Computed values

[transition-state theory on r2SCAN-D4//PBE0-D3(BJ)] gas-phase reaction RuF5 + SiH4 → RuHF4 + SiH3F (remark: not checked against measurements; the reactants first form a complex; oxidative addition wasn't searched; at the collision or kT/h limit): log10(k′/s⁻¹), with k′ the pseudo-first-order rate constant at 100 Pa co-reactant and 300 °C = 6.8
[transition-state theory on CCSD(T)//PBE0-D3(BJ)] gas-phase reaction SeEt2 + HF → SeEtF + C2H6 (remark: not checked against measurements; the barrier from the reactants' complex may be much higher): log10(k′/s⁻¹), with k′ the pseudo-first-order rate constant at 100 Pa co-reactant and 200 °C = -31.3, log10(k′/s⁻¹), with k′ the pseudo-first-order rate constant at 100 Pa co-reactant and 300 °C = -25.2, log10(k′/s⁻¹), with k′ the pseudo-first-order rate constant at 100 Pa co-reactant and 400 °C = -20.9
[transition-state theory on ωB97M-V//PBE0-D3(BJ)] gas-phase reaction GeI4 + HF → GeFI3 + HI (remark: not checked against measurements; the barrier from the reactants' complex may be much higher): log10(k′/s⁻¹), with k′ the pseudo-first-order rate constant at 100 Pa co-reactant and 200 °C = -10.2, log10(k′/s⁻¹), with k′ the pseudo-first-order rate constant at 100 Pa co-reactant and 300 °C = -7.8, log10(k′/s⁻¹), with k′ the pseudo-first-order rate constant at 100 Pa co-reactant and 400 °C = -6.1
[transition-state theory on ωB97M(2)//PBE0-D3(BJ)] gas-phase reaction TiMe4 + H2O → TiMe3(OH) + CH4 (remark: not checked against measurements; the barrier from the reactants' complex may be much higher): log10(k′/s⁻¹), with k′ the pseudo-first-order rate constant at 100 Pa co-reactant and 200 °C = 1.1, log10(k′/s⁻¹), with k′ the pseudo-first-order rate constant at 100 Pa co-reactant and 300 °C = 1.4, log10(k′/s⁻¹), with k′ the pseudo-first-order rate constant at 100 Pa co-reactant and 400 °C = 1.7
[transition-state theory on r2SCAN-D4//PBE0-D3(BJ)] gas-phase reaction MoCpH(CO)3 + NH3 → MoCp(NH2)(CO)3 + H2 (remark: not checked against measurements; the barrier from the reactants' complex may be much higher): log10(k′/s⁻¹), with k′ the pseudo-first-order rate constant at 100 Pa co-reactant and 200 °C = -26.7, log10(k′/s⁻¹), with k′ the pseudo-first-order rate constant at 100 Pa co-reactant and 300 °C = -21.6, log10(k′/s⁻¹), with k′ the pseudo-first-order rate constant at 100 Pa co-reactant and 400 °C = -18.0
[transition-state theory on ωB97M-V//PBE0-D3(BJ)] gas-phase reaction SiF4 + H2O → SiF3(OH) + HF (remark: not checked against measurements; the barrier from the reactants' complex may be much higher): log10(k′/s⁻¹), with k′ the pseudo-first-order rate constant at 100 Pa co-reactant and 200 °C = -7.3, log10(k′/s⁻¹), with k′ the pseudo-first-order rate constant at 100 Pa co-reactant and 300 °C = -5.4, log10(k′/s⁻¹), with k′ the pseudo-first-order rate constant at 100 Pa co-reactant and 400 °C = -4.1
[transition-state theory on ωB97M(2)//PBE0-D3(BJ)] the gas-phase reaction HfI4 + H2S → HfI3(SH) + HI (remark: not checked against measurements; the barrier from the reactants' complex may be much higher): log10(k′/s⁻¹), with k′ the pseudo-first-order rate constant at 100 Pa co-reactant and 200 °C = -5.2, log10(k′/s⁻¹), with k′ the pseudo-first-order rate constant at 100 Pa co-reactant and 300 °C = -3.7, log10(k′/s⁻¹), with k′ the pseudo-first-order rate constant at 100 Pa co-reactant and 400 °C = -2.6
[transition-state theory on ωB97M-V//PBE0-D3(BJ)] gas-phase reaction Ti(OiPr)4 + SiH4 → TiH(OiPr)3 + SiH3(OiPr) (remark: not checked against measurements; the saddle lies below the separated products; a lower saddle may have been missed): log10(k′/s⁻¹), with k′ the pseudo-first-order rate constant at 100 Pa co-reactant and 200 °C = -4.5, log10(k′/s⁻¹), with k′ the pseudo-first-order rate constant at 100 Pa co-reactant and 300 °C = -3.4, log10(k′/s⁻¹), with k′ the pseudo-first-order rate constant at 100 Pa co-reactant and 400 °C = -2.6